According to DFT (r2SCAN), the strontium nickel germanide SrNi2Ge2 [Fmmm] has a density ρ of 6.519 g/cc, an average nearest-neighbour interatomic distance of 2.539 angstrom and a mean interatomic distance between germanium and its 4 nearest neighbouring atoms of 2.352 angstrom.